Calculated properties

## gas-phase reaction MoH2Cp2 + Si(OH)3(Si(OH)3) → MoH(Si(OH)3)Cp2 + SiH(OH)3, second reactant: a molecular model of an oxygen vacancy, which is an Si-Si bond; surface modeled: silica
ωB97X-D3(BJ) results
Mo–H interatomic distance for the bond that reacts in the first reactant: 1.67 Å
Mayer bond order in reactant 1 of the Mo–H bond involved in the reaction: 0.84
net charge on the Mo atom in reactant 1 by Hirshfeld partitioning: 0.35 e
Si-Si bond length (reacting bond, second reactant): 2.32 Å
second-reactant Si–Si Mayer bond order for the bond that reacts: 0.88
second reactant's Hirshfeld charge on the reaction-site silicon atom: 0.42 e